First-principles data

DFT-HSE06 run on monoclinic HfO2, substitutional Y impurity at the Hf site neighboring a substitutional Nb impurity at the Hf site (Y_Hf–Nb_Hf), charge +1, spin 1/2, about C1 symmetry, nucleus: Nb with 7 O at 1.88 to 2.24 Å, part of the defect, 3.71 Å from the atom with the most spin (remark: transition-metal guests' couplings missed their lab check) finished: isotropic ⁹³Nb hyperfine coupling a = -1.59 MHz, axial ⁹³Nb hyperfine coupling b (A∥ = a + 2b) = 0.36 MHz